Calculated properties

Crystal; Symmetry; Theory; Atomic volume [Å³/atom]
tetragonal BaBeTe2; I-42d, No. 122; HSE06+D3; 28.9